Computed values

Q: What does HSE give for a-Ga-Zn-O (Ga:Zn = 2:1) containing an H_i defect (168-atom supercell, sample 3, E_F at the CBM, referenced to ½H2) (remark: a learned potential made the glass; not checked against measurements; includes a lasting rearrangement of the glass)?
A: The formation energy at the most stable site (charge -1, as a hydroxyl beside two trapped electrons) is -0.08 eV.

Task: estimate the r²SCAN result for an extra Ba atom in organosilicate glass (SiCOH) with two methyl groups to three Si (charge +2, mean over cells) (remark: the glass is a bond-switching model).
Answer: Bader charge of Ba (at the start of migration) 1.73 e, net spin moment (at the start of migration) 0 μB, distance from Ba to its nearest atom (at the start of migration) 2.73 Å and strain energy of the glass (at the start of migration) 1.12 eV

Task: estimate the a mean-field microkinetic model on RPBE//rev-vdW-DF2 (worse than guessing on published processes) result for thermal ALD of Mo on Mo(110) from MoBr4, then (CH3)2NNH2 (doses: 10 Pa for 2 s then 100 Pa for 10 s, with 5 s purges) (remark: this model missed its lab check; etching; that may be false, as this functional puts deposition too far uphill; not yet steady; etching may be this functional's error).
Answer: net Mo growth per cycle (400 °C) -1.0 atoms/nm²

Task: estimate the transition-state theory on PBEsol with r2SCAN+rVV10's prefactor result for a single Au adatom at an A-type step on Au(111) (remark: the same calculation in r2SCAN+rVV10 missed its lab check on barriers; only a scale, as the barrier is under 3 kT).
Answer: rate per path of hopping on the terrace (400 °C) 1.1e+11 s⁻¹

Q: What does optB88-vdW//rev-vdW-DF2 give for the elementary step acac* + NH3* -> Hacac* + NH2* on the Ru(10-11) surface (Hacac: acetylacetone (enol), acac: acetylacetonate) (remark: not checked against measurements)?
A: The reaction energy (each species adsorbed separately) is 0.37 eV.

Task: estimate the RPBE at r2SCAN's lattice result for a pair made of nitrogen replacing oxygen and aluminum replacing zinc (N_O–Al_Zn) in wurtzite zinc oxide (P6_3mc, no. 186) (charge 0, Cs symmetry, local vibrational mode: the 2nd highest of 9) (remark: its lab check passed, but had no case like this).
Answer: harmonic wavenumber 661 cm-1

Task: estimate the PBEsol + Boltzmann transport with a constant relaxation time result for cubic LuCu5 (cell and coordinates from the r²SCAN meta-GGA) (remark: the same calculation in r2SCAN missed its lab check on Hall coefficients for a constant mean free path).
Answer: ordinary weak-field Hall coefficient at 295 K (negative if electron-like) 2.79 ×10⁻¹⁰ m³/C

Q: What does r²SCAN give for a Ga atom (with a share of the trapped electrons; neighbours O at 1.85, 2.04 and 2.09 Å; nearest metal Zn at 2.61 Å; 1.56 Å from the defect) at an O vacancy holding one H (charge -1; as H on metal; the missing O was bonded to 2 Ga and 1 Zn; nearest metals Ga at 1.6 Å, Zn at 1.7 Å, Ga at 2.1 Å, Ga at 3.1 Å and Zn at 3.5 Å) in a-InGaZnO4 cooled at a rate of 3 × 10¹² K/s (remark: a learned potential made the glass; it may ionize in a larger cell; metals trap two of the electrons, and in HSE06 such forms are almost never as stable as charge +1)?
A: The gain of s electrons in the atom's sphere (relative to the same atom without the defect) is 0.14.

Task: estimate the r2SCAN ΔSCF on r2SCAN+rVV10 geometries result for a Br atom (bonded to 3 Cu of the surface) of reacted BrF3 (split into Br (on Cu) and 3 × F (on Cu)) on bare (111)-oriented copper surface (surface coverage 1.14 nm⁻²) (remark: not checked against measurements; other products may be lower).
Answer: core-level Br 3d5/2 binding-energy shift (relative to Br bonded to 3 F in gaseous BrF3, after adding the adsorbate-free surface's work function) -8.54 eV, initial-state part of the Br 3d5/2 shift (relative to Br bonded to 3 F in gaseous BrF3, after adding the adsorbate-free surface's work function) -4.86 eV and final-state (screening) part of the Br 3d5/2 shift (relative to Br bonded to 3 F in gaseous BrF3, after adding the adsorbate-free surface's work function) -3.68 eV

Task: estimate the rev-vdW-DF2 result for CHNH2 adsorbed on Co(0001) (remark: this method missed its lab check).
Answer: formation energy (against CH4(g), NH3(g) and H2(g)) 1.08 eV

Q: What does PBEsol on HSE06 geometries give for a pair made of lithium in an interstitial position and the silicon vacancy (Li_i–V_Si) in alpha-quartz silica (charge -2, spin 1/2, about C1 symmetry, nucleus: O with 1 Si at 1.59 Å and 1 Li at 1.86 Å, 2.32 Å from the atom with the most spin) (remark: HSE06, which gave the structure, may spread the hole too far)?
A: The isotropic ¹⁷O hyperfine coupling a is -68.5 MHz, the axial ¹⁷O hyperfine coupling b (A∥ = a + 2b) is -55.5 MHz, the quadrupole coupling eQVzz/h of ¹⁷O is -6.15 MHz and the net spin on the atom (in its Voronoi cell) is 0.369 electrons.

Q: What does transition-state theory on HSE06-D3(BJ)//r2SCAN+rVV10 give for the reaction PhCOOH → C7H5O2* + H* (by O-H scission; PhCOOH = benzoic acid) on amorphous HfO2 with 6.7 OH/nm² (1.19 nm² supercell, gas pressure 10 Pa) (remark: r2SCAN+rVV10 missed its lab check on sticking probabilities; no saddle was found; one patch of a glass that a learned potential made; other bonds change too; the product can fall back, so it assumes a further step that takes 1 s)?
A: The log10 of the net rate per site in s⁻¹, ignoring competing reactions (150 °C) is -2.5, the log10 of the net rate per site in s⁻¹, ignoring competing reactions (250 °C) is -2.0, the log10 of the net rate per site in s⁻¹, ignoring competing reactions (350 °C) is -2.0 and the log10 of the net rate per site in s⁻¹, ignoring competing reactions (450 °C) is -3.4.

Task: estimate the PBE0-D3(BJ)//ωB97X-D3(BJ) result for the gas-phase ion-pair formation e⁻ + RuCp(allyl)(CO) → RuCp(allyl)⁻ + CO⁺ + e⁻ (remark: not checked against measurements).
Answer: thermochemical threshold energy at 0 K 15.57 eV

Q: What does LC-ωPBE-D3(BJ)/SMD//B3LYP-D4 give for Si–N bond cleavage by aqueous HF2⁻ in the silicon nitride cluster model Si(NH2)F2-N(SiH3)2 (3 extra explicit H2O, [etchant] = 1 M, associative pathway) (remark: this method missed its lab check)?
A: The Gibbs energy of the product complex relative to the separated reactants (25 °C) is -93.1 kJ/mol.

Task: estimate the ωB97M-V//ωB97X-D3(BJ) result for gaseous LiMe (name: methyllithium).
Answer: change in the cation's energy on relaxing from the neutral's geometry -0.67 eV

Task: estimate the r2SCAN+rVV10 result for MoF6 on unpassivated C54-TiSi2(001) (0.64 intact molecules per nm²) (remark: not checked against measurements; partly dissociated, with a bond stretched by over 18%; the thin slab distorts; the surface is metastable, as it has a lower form; at best metastable, as a reacted form is lower in r2SCAN+rVV10; a bond of the surface opens).
Answer: adsorption energy (negative if bound) -3.59 eV

Q: What does RPBE//r2SCAN+rVV10 give for the reaction HCl(g) → HCl(surface, split or whole) on AlN(10-10), with one OH on each top Al and one H on each top N, after adsorbing 1.1 HCl per nm² (lateral cell area of 0.93 nm²) (remark: not checked against measurements; the starting surface has a lower form)?
A: The mean reaction energy (from zero up to this coverage) is -0.25 eV.

Task: estimate the transition-state theory on rev-vdW-DF2//r2SCAN+rVV10 result for the reaction RuCp2 → C10H9Ru* + H* (by C-H scission, on the surface's metal atoms; RuCp2 = bis(cyclopentadienyl)ruthenium) at a full inhibitor layer of pyridine (bound by pyridine → C5H4N* + ½ H2; 4.5 per nm²), less one molecule per cell, on clean TiN(100) surface (1.78 nm² supercell, gas pressure 10 Pa) (remark: not checked against measurements; a higher saddle may lie on the way; assumes that the H is carried off; from a constrained structure, not a true saddle; other bonds change too; the inhibitors move aside, over an unknown barrier; with estimated vibrations).
Answer: log10 of the net rate per site in s⁻¹, ignoring competing reactions (150 °C) -34.3, log10 of the net rate per site in s⁻¹, ignoring competing reactions (250 °C) -27.7 and log10 of the net rate per site in s⁻¹, ignoring competing reactions (350 °C) -23.2

Q: What does PBEsol ΔSCF on HSE06 geometries give for an Al atom (bonded to 4 O at 1.77 to 2.04 Å and 1 N at 2.00 Å; bonded to the added N; 0.3 Å into the amorphous In3GaZn2O8 from the interface) at an O vacancy with added NH (charge 0; 1.1 Å into the amorphous In3GaZn2O8 from the interface) in a stack of a-Al2O3/a-In3GaZn2O8 stack (remark: atoms' shifts narrowly missed their lab check; one small model of the interface; the frozen core made Al's shifts 12% off in test molecules; includes this model's interface dipole)?
A: The core-level Al 2p binding-energy shift (relative to the mean line inside the amorphous Al2O3 without the defect) is -0.58 eV, the initial-state part of the Al 2p shift (relative to the mean line inside the amorphous Al2O3 without the defect) is -0.31 eV and the final-state (screening) part of the Al 2p shift (relative to the mean line inside the amorphous Al2O3 without the defect) is -0.27 eV.

Task: estimate the PBE0-D3(BJ)//ωB97X-D3(BJ) result for the silyl-transfer reaction NbF5 + SiHCl3 → Nb(SiCl3)F4 + HF in the gas phase (remark: not checked against measurements).
Answer: activation enthalpy at 298 K (from separated reactants, singlet path) 154.3 kJ/mol

Task: estimate the r²SCAN result for a Si dangling bond (three O back bonds) near the SiO2/Si(001) interface (model 2) (2.6 Å into the amorphous SiO2 from interface 1, total charge 0, reaction: Si• + HF → Si-F + H) (remark: one path at one site in one model; the released atom ends up bonded, not free; the reactants have a lower arrangement; not checked against measurements).
Answer: forward barrier 0.25 eV

Task: estimate the transition-state theory with Eckart tunneling on PBE0-D3(BJ)//ωB97X-D3(BJ) result for the gas-phase abstraction SiH2I2 + CH3 → SiHI2 + CH4.
Answer: log10 of the rate constant in cm³ molecule⁻¹ s⁻¹ (100 °C, high-pressure limit) -12.6, log10 of the rate constant in cm³ molecule⁻¹ s⁻¹ (200 °C, high-pressure limit) -12.5, log10 of the rate constant in cm³ molecule⁻¹ s⁻¹ (300 °C, high-pressure limit) -12.5 and log10 of the rate constant in cm³ molecule⁻¹ s⁻¹ (400 °C, high-pressure limit) -12.4

Q: What does HSE give for rhodium replacing zirconium (Rh_Zr) in polar orthorhombic zirconia?
A: The zero phonon line (hole capture at charge -2) is 3.57 eV, the relaxation energy (hole capture at charge -2) is 1.47 eV, the mean phonon energy (hole capture at charge -2) is 51 meV, the lower bound on the Huang Rhys factor (hole capture at charge -2) is 28.7, the classical barrier to nonradiative capture (hole capture at charge -2) is 0.75 eV and the emission peak if radiative (hole capture at charge -2) is 2.10 eV.

Task: estimate the r2SCAN+rVV10 result for the etch step (*Ge)2(*SiF)SiF → the surface without it + SiF2(g) (SiF2 leaving, with its neighbour's F; Ge in place of two of the site's Si neighbours) on Si(100) 2×1 with both atoms of every dimer bearing one F (lateral cell area of 1.18 nm²) (remark: the saddle covers only part of the step).
Answer: zero-point correction to the activation barrier -0.08 eV